With r²SCAN, we obtain for a Zn atom (bonded to 4 O; 3.31 Å from the defect) at an O vacancy holding one H (charge +1; as H on metal; the missing O was bonded to 3 In and 1 Ga; nearest metals Ga at 1.9 Å, In at 2.2 Å, In at 2.4 Å, In at 2.6 Å and Zn at 3.3 Å) in low-density amorphous InGaZnO4 (5.53 g/cm³) (remark: not checked against measurements; a learned potential made the glass; includes a lasting rearrangement of the glass; without the cell's charged background, about 0.2 eV higher per unit of positive charge; with the core hole its sign may differ) an initial-state Zn 1s binding-energy shift (relative to its element's mean in the defect-free film) of -0.07 eV and an initial-state Zn 1s binding-energy shift (relative to the same atom without the defect) of -0.02 eV.